Calculated properties

According to r2SCAN+rVV10 with HSE06 band edges, the Si(S) defect in 2H-MoS₂ (remark: a further charge may be stable) has a lowest stable charge of -2 e.